Computed values

1. Ti4Ni9Pd3 in Amm2, no. 38: r2SCAN magnetic moment 0.00 Bohr magnetons per atom
2. BaHgSe2 in Pmc21, no. 26: PBE magnetic moment 0.00 Bohr magnetons per atom
3. Mn2NiPd7 in Cmmm: PBE magnetic moment 1.03 Bohr magnetons per atom
4. Ta4NiSe in P4/nmm, no. 129: r2SCAN+rVV10 magnetic moment 0.00 Bohr magnetons per atom
5. NaMn3O6 in Cmmm, no. 65: r2SCAN magnetic moment 0.00 Bohr magnetons per atom
6. Fe2B2O5 (iron pyroborate) in P-1, no. 2: r2SCAN+U magnetic moment 0.00 Bohr magnetons per atom
7. Ca3AgRuO6 in C2/c: r2SCAN magnetic moment 0.00 Bohr magnetons per atom
8. LiCoNi2N in P4/mmm, no. 123: r2SCAN magnetic moment 0.49 Bohr magnetons per atom
9. V5SiB2 in I4/mcm: PBE magnetic moment 0.00 Bohr magnetons per atom
10. Ruddlesden-Popper Sr3Cr2O7: r2SCAN magnetic moment 0.00 Bohr magnetons per atom
11. LaAcFe2O6 in R-3, no. 148: r2SCAN+rVV10 magnetic moment 0.00 Bohr magnetons per atom
12. LiCo2CrO4 in C2/m, no. 12: r2SCAN+U magnetic moment 1.12 Bohr magnetons per atom
13. Ag2RhSnSe4 in P2/m, no. 10: r2SCAN magnetic moment 0.00 Bohr magnetons per atom
14. Ta2CN in P4/mmm: r2SCAN magnetic moment 0.00 Bohr magnetons per atom
15. Sn5I12 in P312, no. 149: r2SCAN+rVV10 magnetic moment 0.00 Bohr magnetons per atom
16. NaB3O5 in Pc: PBE magnetic moment 0.00 Bohr magnetons per atom
17. KCuNpS3 in Cmcm: r2SCAN magnetic moment 0.50 Bohr magnetons per atom
18. AgBiCl6 in R-3, no. 148: r2SCAN magnetic moment 0.00 Bohr magnetons per atom
19. WMn2B4 in Immm: PBE magnetic moment 0.49 Bohr magnetons per atom
20. FePtF6 in P-1, no. 2: r2SCAN magnetic moment 0.50 Bohr magnetons per atom
21. Mn4FeIr3H in P4/mmm, no. 123: r2SCAN magnetic moment 0.25 Bohr magnetons per atom
22. BaO·2H2O in P4mm, no. 99: r2SCAN+rVV10 magnetic moment 0.00 Bohr magnetons per atom
23. CuFeBr4 in P-42c, no. 112: r2SCAN+rVV10 magnetic moment 0.00 Bohr magnetons per atom
24. Zr6Be7B16 in R-3m, no. 166: r2SCAN magnetic moment 0.00 Bohr magnetons per atom
25. SrLaFeN2 in P4/nmm, no. 129: r2SCAN magnetic moment 0.00 Bohr magnetons per atom
26. Sr3Re2O9 in R-3m, no. 166: r2SCAN magnetic moment 0.00 Bohr magnetons per atom
27. KFeO2 (potassium ferrite) in I-4, no. 82: r2SCAN+U magnetic moment 0.00 Bohr magnetons per atom
28. Cd3AsSe4I in P63mc, no. 186: r2SCAN+D4 magnetic moment 0.00 Bohr magnetons per atom
29. ScTiFe2Co2 in Imm2: PBE magnetic moment 0.76 Bohr magnetons per atom
30. Rb3VO4 in Cc: r2SCAN magnetic moment 0.00 Bohr magnetons per atom
31. In2Cr2O7 in I-4, no. 82: r2SCAN+U magnetic moment 0.36 Bohr magnetons per atom
32. Li7Si2O6(AsO4) in Pmn21, no. 31: r2SCAN magnetic moment 0.00 Bohr magnetons per atom